Simulation summary

Calculations on a randomly substituted solid solution of GdV<sub>0.875</sub>Ga<sub>0.125</sub>O<sub>3</sub> in Pnma, #62 with r2SCAN+U yield a mean abs. μ<sub>spin</sub> in Gd spheres of 6.84 μB and a mean abs. μ<sub>spin</sub> in V spheres of 1.51 μB. Calculations on Mg2GeS4 in Pnma with r2SCAN with HSE06 band edges yield a p-type pinning energy E<sub>pin</sub>(p) − E<sub>VBM</sub> of 0.38 eV and an E<sub>C</sub> − E<sub>F</sub> at the n-type dopability limit of 0.64 eV.